Relaxed structures from a DFT study of interstitial O near the interface of amorphous HfO2 on amorphous Al2O3

They can include metastable forms and reference structures, such as a clean host or a free molecule. Learned potentials proposed many of the starting structures, and made any amorphous part.

A periodic cell (Al104Hf80O317, charge -1, net moment 1 μB), relaxed in HSE06:
501
Lattice="11 11 0 -11 11 0 0 0 23.3476" pbc="T T T"
Al 3.314 7.165 0.006
Al 3.307 18.18 0.011
O 0.759 4.526 0.148
O 0.765 15.532 0.14
Hf 0.05 17.566 0.237
Hf 0.04 6.562 0.254
Hf 1.203 9.516 0.314
Hf 1.188 20.512 0.339
Hf -6.299 13.309 0.437
Hf 4.702 13.302 0.434
O -1.32 3.072 0.499
O 3.762 5.456 0.514
O -8.592 11.18 0.531
O 2.422 11.186 0.501
O -1.317 14.084 0.502
O 3.765 16.472 0.513
O -3.884 7.267 0.63
O 7.137 7.28 0.594
Hf -2.822 12.848 0.803
Hf 8.171 12.843 0.803
Hf -6.496 10.007 0.964
Hf 4.515 9.994 0.959
O 1.743 7.622 1.146
O -0.982 8.216 1.15
Hf -2.955 8.961 1.072
Hf 8.068 8.956 1.086
O 1.746 18.62 1.152
O -0.955 19.226 1.151
O -6.586 7.838 1.327
O 4.421 7.821 1.321
O -2.41 10.991 1.468
O 8.581 10.985 1.475
O -3.538 15.981 1.548
O -3.543 4.986 1.587
O 1 1.954 1.682
O 1.005 12.952 1.664
O -4.698 9.849 1.797
O 6.305 9.826 1.806
Hf -5.658 5.828 1.853
Hf 5.336 5.815 1.861
O -0.835 5.626 2.001
O 4.389 12.144 1.993
O -6.607 12.152 1.997
O -5.942 14.759 1.966
O 5.049 14.757 1.952
O -0.817 16.638 1.995
Hf 0.077 14.776 2.137
Hf 0.067 3.781 2.15
O 0.845 9.896 2.309
O 0.852 20.86 2.343
O -7.591 9.936 2.631
O 3.396 9.921 2.606
O -3.964 12.762 2.592
O 7.04 12.753 2.6
Hf 2.341 11.723 2.736
Hf -8.647 11.736 2.755
Hf 2.867 7.983 3.048
O 1.612 4.436 3.071
Hf -0.376 8.41 3.139
O 1.631 15.416 3.052
Hf 2.881 19.002 3.074
O 8.421 9.023 3.169
O -2.584 9.052 3.158
Hf -0.362 19.354 3.155
Hf -2.582 5.265 3.324
O 3.868 6.26 3.301
Hf -2.577 16.248 3.272
O 3.884 17.276 3.318
Hf -3.631 10.904 3.383
Hf 7.358 10.885 3.38
O -1.48 3.474 3.506
O -4.422 6.462 3.495
O -1.46 14.474 3.5
O -4.391 17.45 3.475
O 1.123 7.251 3.676
Hf -5.706 13.623 3.671
Hf 5.282 13.628 3.657
O 1.155 18.205 3.688
O -7.527 12.845 4.126
O 3.479 12.807 4.128
O -1.611 6.976 4.154
O -1.616 17.93 4.18
O -3.928 3.959 4.323
O -3.89 14.974 4.332
O -9.73 11.838 4.447
O 1.247 11.858 4.423
O -2.039 11.59 4.472
O 8.953 11.564 4.457
Hf 2.621 5.123 4.629
O -6.471 15.227 4.629
O 4.494 15.218 4.612
Hf 2.59 16.148 4.615
Hf -3.559 7.941 4.73
Hf 7.434 7.899 4.737
O 6.356 9.725 4.749
O -4.62 9.756 4.756
O 3.2 8.537 4.918
O -7.794 8.529 4.953
O -0.287 9.191 4.971
Hf 8.367 13.503 5.028
O -0.277 20.16 4.974
O 6.441 12.527 5.118
O -4.533 12.566 5.136
Hf -2.615 13.527 5.058
Hf -0.248 11.129 5.477
Hf 10.747 11.112 5.463
O 1.911 3.479 5.564
Hf -5.315 5.562 5.622
O 1.894 14.493 5.566
O -3.279 6.043 5.738
Hf -5.311 16.521 5.73
O 5.727 7.557 5.849
O -3.303 17.05 5.842
O -5.256 7.591 5.861
O 1.268 6.025 6.019
Hf 4.608 9.24 6.024
O -6.788 11.252 5.99
O 1.27 17.015 6.026
O -0.992 5.052 6.077
Hf -0.538 7.159 6.052
Hf -6.4 9.263 6.085
O 4.159 11.228 6.078
Hf -8.359 12.586 6.109
Hf 2.618 12.611 6.079
O -0.994 16.035 6.135
Hf -0.545 18.118 6.079
O -0.747 2.08 6.165
O -2.436 8.569 6.24
O -0.718 13.094 6.196
O -2.437 19.556 6.234
O 3.769 5.899 6.433
O 3.777 16.893 6.424
O -9.628 10.988 6.817
O 1.396 11.008 6.803
O -2.936 3.142 6.894
O -2.921 14.142 6.935
Hf 0.596 4.079 6.966
O -6.666 13.807 7.025
O 4.329 13.772 7.008
Hf 0.611 15.081 7.006
Hf -5.39 12.205 7.233
Hf 5.614 12.191 7.195
O 0.857 8.2 7.267
O 0.855 19.162 7.283
O -1.131 10.637 7.403
O 9.845 10.618 7.374
O -4.764 4.977 7.485
Hf -2.608 5.088 7.451
O -3.313 11.818 7.547
O 7.675 11.781 7.5
Hf -2.61 16.068 7.522
Hf 2.444 6.929 7.624
Hf -3.117 9.832 7.57
Hf 7.892 9.795 7.574
O -4.779 15.933 7.595
Hf 2.506 17.952 7.634
O -5.145 10.103 7.689
O 5.85 10.05 7.693
O 1.556 2.395 7.788
O -1.411 6.859 7.843
O 3.671 8.625 7.831
O 1.615 13.391 7.829
O -7.338 8.682 7.883
O -1.435 17.862 7.875
Hf -1.642 1.793 8.072
Hf -1.599 12.777 8.1
O 1.639 5.161 8.32
Hf 0.62 9.934 8.337
Hf 0.565 20.879 8.303
O -0.967 3.803 8.396
O -7.26 11.694 8.442
O -0.941 14.784 8.438
O 1.541 16.262 8.359
Hf 4.881 14.997 8.635
O 3.881 11.703 8.672
Hf -6.164 14.929 8.718
O 5.977 13.315 8.929
O -5.153 13.244 9.056
O -0.063 0.786 9.341
O 4.135 16.866 9.322
O 4.138 5.822 9.412
O -2.696 9.214 9.352
O 8.346 9.184 9.36
Hf 4.289 9.825 9.415
O 0.032 11.787 9.36
O -2.712 5.477 9.496
Hf -6.768 10.012 9.54
Hf -8.859 12.52 9.509
Hf 2.251 12.603 9.599
O -2.656 16.426 9.572
O -8.984 10.254 9.676
O 2.123 10.261 9.722
O 3.183 14.471 9.674
O 3.14 3.359 9.827
O 1.994 7.2 9.791
Hf -1.669 7.337 9.842
O 2.123 18.242 9.84
O -0.105 8.721 9.874
O 8.763 13.198 9.941
Hf -1.632 18.263 9.876
O -0.103 19.659 9.889
O -2.094 13.134 10.008
O 5.811 8.387 10.059
O -5.279 8.509 10.065
Hf 2.181 5.204 10.268
Hf 2.197 16.197 10.26
O 5.85 10.883 10.445
O -5.099 10.989 10.413
Hf -1.513 4.073 10.491
O 0.633 3.989 10.618
O 0.778 14.81 10.59
Hf -1.407 15.001 10.552
O 5.625 14.947 10.8
Hf 4.653 7.013 10.943
Hf -6.455 7.12 10.859
Hf 5.65 12.851 10.88
O -5.416 14.921 10.885
O -7.422 11.916 10.987
O -0.505 17.039 11.031
O -0.638 6.138 11.051
O 3.582 8.769 11.144
Hf -3.763 9.633 11.108
Hf 7.262 9.576 11.09
Hf -5.59 12.838 11.098
Hf 1.471 8.77 11.246
O -7.48 8.882 11.221
O 3.761 12.485 11.24
Hf 1.453 19.763 11.238
Hf -0.764 0.802 11.29
Hf -0.739 11.788 11.301
O 1.246 1.602 11.473
O -2.721 7.856 11.476
O -2.624 18.847 11.524
O 1.34 12.445 11.572
O -2.622 11.161 11.805
O 8.315 11.215 11.782
O -0.968 2.669 12.029
O 3.156 5.966 11.999
O -4.904 6.474 12.04
O 3.175 16.974 11.986
O -2.774 4.489 12.07
Al -4.51 4.734 12.078
O 6.209 6.387 12.087
O 0.086 10.077 12.114
O -0.806 13.65 12.105
O -2.7 15.415 12.102
Al -4.439 15.616 12.128
O 0.158 21.152 12.134
Al 0.678 3.273 12.237
Al 0.89 14.154 12.242
Al -8.31 12.365 12.578
O -4.268 13.047 12.638
Al 2.799 12.207 12.733
O 6.559 13.068 12.683
Al -0.356 6.332 12.787
O 1.09 7.433 12.82
Al -0.256 17.236 12.787
O 1.102 18.425 12.825
Al -3.562 7.328 12.994
O 6.83 9.047 13.011
O -4.157 9.078 13.045
O -6.714 13.081 13.025
Al -3.482 18.281 13.01
O 0.627 15.739 13.138
O 0.405 4.808 13.196
O 2.2 10.513 13.286
Al 8.22 12.359 13.313
O 1.946 2.929 13.397
O -8.74 10.773 13.371
O -6.064 11.049 13.359
Al -2.758 12.316 13.355
O 2.266 13.899 13.37
O -2.008 6.405 13.616
Al 2.712 6.64 13.62
O 4.347 11.639 13.622
O -1.916 17.32 13.6
Al 2.736 17.628 13.623
O -1.064 11.724 13.693
O 9.946 11.787 13.661
O -4.437 4.548 13.867
Al -10.551 10.742 13.943
Al 0.422 10.651 13.896
O -4.394 15.488 13.917
Al -2.642 4.553 13.988
O -7.466 8.228 14.023
O 3.585 8.188 13.99
Al -2.595 15.508 14.021
Al -5.315 12.561 14.075
Al -7.305 10.049 14.217
Al 5.713 12.545 14.184
O -2.309 2.828 14.3
Al 3.648 10.034 14.28
O -2.254 13.8 14.335
O 4.387 5.811 14.487
O 7.106 11.464 14.507
O 4.363 16.86 14.457
O -3.856 11.521 14.6
Al 1.445 4.13 14.703
Al 6.862 9.704 14.661
Al -4.153 9.773 14.677
Al 1.552 15.091 14.695
O -4.279 7.236 14.754
O 6.776 7.26 14.754
O 0.924 12.194 14.945
Al -0.742 2.119 14.993
Al -6.104 7.521 15.03
Al 4.92 7.475 15.01
Al -0.698 13.096 14.964
O 0.853 1.184 15.102
O 1.938 5.872 15.061
Al 5.364 15.6 15.132
O 1.962 16.849 15.075
O -0.143 9.61 15.214
Al -5.635 15.516 15.154
O -0.131 20.626 15.194
O 5.217 9.493 15.304
O -5.768 9.434 15.387
O 5.259 13.77 15.401
O -0.1 14.792 15.413
O -0.16 3.788 15.468
O -5.704 13.686 15.471
O -2.768 9.155 15.61
O 8.25 9.156 15.609
O -7.58 11.1 15.67
O -2.569 5.182 15.813
Al -2.793 7.28 15.849
O 3.169 10.862 15.789
O -2.534 16.184 15.823
Al -2.767 18.275 15.891
O 2.466 3.289 15.969
Al 2.26 12.369 16.05
Al -8.692 12.453 16.005
O 2.478 14.217 15.994
O -1.019 7.064 16.221
O -0.996 18.07 16.216
O 9.573 12.19 16.316
Al -1.673 10.393 16.356
Al 9.315 10.4 16.365
O -1.293 12.182 16.353
Al -0.748 5.198 16.477
Al 0.063 8.435 16.509
Al -0.708 16.182 16.459
Al 0.072 19.451 16.489
O -6.734 7.272 16.681
O 4.319 7.323 16.671
Al 2.313 6.27 16.805
Al 2.337 17.279 16.812
O -5.124 15.878 16.878
O 5.828 15.876 16.88
Al -6.58 10.34 16.997
Al 4.379 10.323 17.024
O 1.64 18.935 17.139
O 1.643 7.927 17.152
Al -5.419 13.336 17.222
Al 5.524 13.401 17.179
Al -3.391 4.704 17.341
Al -3.349 15.66 17.337
O 0.763 5.516 17.36
O 5.363 11.722 17.414
O -3.694 13.848 17.41
O 7.256 13.874 17.383
O 0.773 16.52 17.367
O -3.653 7.133 17.459
O -3.624 18.172 17.482
O -0.639 9.675 17.634
O -2.955 10.977 17.615
O 8.018 10.954 17.633
O -5.545 11.658 17.602
Al -2.428 12.644 17.579
Al 8.482 12.641 17.579
O -0.637 20.693 17.622
O -8.421 12.604 17.72
Al 2.581 3.432 17.771
Al -5.399 7.594 17.79
Al 5.631 7.616 17.796
O 2.52 12.568 17.759
Al 2.556 14.406 17.791
O 3.226 5.195 17.916
O 3.202 16.172 17.932
O -1.372 4.432 17.992
O -5.523 9.29 18.033
O 5.521 9.325 18.032
O -1.361 15.399 17.97
O -8.058 10.116 18.089
O 2.969 10.084 18.197
O -6.543 14.174 18.414
O 4.426 14.164 18.431
Al 4.943 4.982 18.451
Al 4.908 15.973 18.47
Al -4.236 10.356 18.632
Al 2.125 8.671 18.683
Al 6.843 10.272 18.705
Al 2.139 19.696 18.654
O 1.211 3.547 18.948
Al 0.192 5.029 19.027
O 1.188 14.541 18.958
Al 0.192 16.045 19.032
O -1.87 2.07 19.129
O -3.382 5.148 19.08
O -3.357 16.138 19.069
O -5.679 6.576 19.168
O 5.352 6.59 19.167
Al -0.301 10.376 19.23
Al -8.284 11.537 19.196
O -1.819 13.054 19.154
Al -0.286 21.397 19.216
Al -3.012 7.035 19.257
Al 2.698 11.517 19.251
Al -2.988 17.994 19.273
O -1.306 6.976 19.539
O -3.421 8.923 19.452
O 7.627 8.878 19.512
O 0.868 11.636 19.542
O -10.117 11.661 19.495
O -1.275 17.944 19.529
Al -2.171 3.867 19.589
Al -2.154 14.848 19.587
O 0.702 9.004 19.686
O 0.711 20.02 19.665
O -7.928 7.946 19.916
O 3.07 7.924 19.935
O 1.104 6.269 19.967
O 1.123 17.277 19.965
O -4.281 11.446 20.128
O 6.716 11.442 20.11
Al 1.032 2.311 20.195
Al 1.008 13.302 20.198
O -8.221 12.994 20.277
O 2.76 12.992 20.302
O 5.359 15.448 20.282
O -5.636 15.455 20.266
O -1.535 10.779 20.395
O 9.481 10.805 20.385
Al -7.009 14.229 20.38
Al 3.98 14.222 20.398
Al 0.025 18.591 20.45
Al 0.003 7.581 20.464
O -7.202 10.65 20.476
O 3.802 10.651 20.53
Al -2.717 12.284 20.532
Al 8.279 12.298 20.531
O -0.713 4.234 20.551
O -0.713 15.246 20.553
Al 2.688 6.321 20.771
O -3.15 14.052 20.849
Al 2.703 17.334 20.766
O 7.853 14.059 20.865
Al -5.262 6.117 20.973
Al 5.733 6.105 20.976
O -3.753 7.046 20.982
O -3.727 17.995 21.009
O 2.988 4.546 21.111
Al -7.015 8.907 21.126
Al 3.994 8.895 21.133
O 2.989 15.554 21.112
Al 7.253 8.733 21.219
Al -3.765 8.79 21.162
Al -5.722 11.33 21.248
Al 5.295 11.322 21.261
O -5.926 13.271 21.42
O 5.078 13.262 21.427
O -5.351 9.41 21.56
O 5.668 9.387 21.555
Al -4.6 14.501 21.635
Al 6.398 14.513 21.64
O -6.678 6.989 21.698
O 4.329 6.978 21.705
O 0.505 2.423 21.903
O 0.495 13.427 21.907
Al -1.455 10.637 22.137
Al 9.551 10.643 22.129
O 0.081 8.108 22.18
O 0.082 19.114 22.166
O -2.498 12.035 22.308
O 8.485 12.024 22.306
Al -0.613 3.879 22.351
O -4.58 5.127 22.392
O 1.944 6.359 22.419
O -2.632 9.337 22.425
O 8.396 9.331 22.433
Al -0.612 14.885 22.351
O -4.6 16.109 22.394
O 1.947 17.369 22.415
O -1.556 5.55 22.724
O -1.551 16.554 22.718
O -7.881 8.99 22.766
O 3.132 8.978 22.769
Al 2.509 4.58 22.887
O -10.925 10.97 22.893
O 0.081 10.963 22.879
Al 2.516 15.591 22.884
O -5.863 11.421 23.022
O 5.184 11.41 23.035
O -8.167 13.821 23.23
O 2.841 13.83 23.223
Al 1.355 1.576 23.29
Al -3.219 5.747 23.34
Al 1.366 12.581 23.274
O -4.37 13.732 23.291
O 6.63 13.747 23.298
Al -3.224 16.756 23.302
